WC+U predicts that CaMnF6 (space group Fm-3m) has a net spin moment of 0.38 μB/atom.

GAM gives matlockite-type GdOCl ([001] axis strained by +3%, remaining dimensions unchanged) a net spin moment of 2.33 μB/atom.

r2SCAN gives ScMn2B6 (space group Immm) ((110)-layered antiferromagnetic order) a net spin moment of 0.00 μB/atom.

HSE06 gives Fe3Ir8 (space group C2/m) a net spin moment of 0.97 μB/atom.

AM05 predicts that CuCrO2 (space group P6_3/mmc) (90° spin-spiral state) has a net spin moment of 0.00 μB/atom.

LDA predicts that NiTi (space group P31m) has a net spin moment of 0.00 μB/atom.

r²SCAN+rVV10 predicts that TiMnO4 (space group P21/c) has a net spin moment of 0.00 μB/atom.

OFR2 gives V2CrFe (space group Fm-3m) (using the V2MoFe cell parameters) a net spin moment of 0.00 μB/atom.

rVV10 gives MnGa4 (space group Im-3m) (+4.5% shear strain between [110] and [001]) (remark: not the ground state) a net spin moment of 0.13 μB/atom.

LDA predicts that MgCdCo2O4 (space group Cmmm) has a net spin moment of 0.68 μB/atom.

PBEsol gives Tl2NiCl5 (space group I4mm) a net spin moment of 0.12 μB/atom.

PBEsol predicts that V2CrB6 (space group P6/mmm) has a net spin moment of 0.08 μB/atom.

PBEsol gives Y2Co4SiGe (space group Amm2) (ferromagnetic) a net spin moment of 0.05 μB/atom.

MS0 gives MnGeO2 (space group Cmc2_1) a net spin moment of 0.00 μB/atom.

PBEsol gives LaNiO6Br (space group P312) (FM configuration) a net spin moment of 0.22 μB/atom.

rev-vdW-DF2 predicts that VNb2S3Se3 (space group P3m1) has a net spin moment of 0.09 μB/atom.